First-principles data

Crystal	Symmetry	Case	Functional	Remark	Change of the net moment by a vacancy [μB]
tetragonal potassium barium gold sulfide (KBa4AuS4)	I4/mmm, no. 139	neutral S monovacancy (V_S)	r2SCAN meta-GGA	-	0.39
Ti4CuAu3	Pmmn	neutral Cu vacancy	r2SCAN meta-GGA	-	1.36
rhombohedral calcium cadmium selenide (CaCdSe2)	R-3m, no. 166	neutral Se monovacancy (V_Se)	r²SCAN+rVV10	-	0.00
Na12Fe12Te7SeO48	R-3	neutral O vacancy	r²SCAN+rVV10	-	0.00
cubic Ba2AgBi intermetallic	Fm-3m, no. 225	neutral Ag monovacancy (V_Ag)	r²SCAN+rVV10	unsure	0.00
tetragonal calcium titanium nitride (CaTiN2)	I-42d, no. 122	neutral N monovacancy (V_N)	r2SCAN meta-GGA	-	1
orthorhombic SrSi6N8	Pmn2_1, no. 31	neutral Si monovacancy (V_Si)	r2SCAN meta-GGA	-	0.00
monoclinic lutetium hafnium oxide (Lu2Hf2O7)	C2/m, no. 12	neutral Hf monovacancy (V_Hf)	r2SCAN meta-GGA	-	0.00